Computed values

DFT (r2SCAN) run on Ni₄SnAs₃ (Imm2, #44) finished: bulk modulus = 143 GPa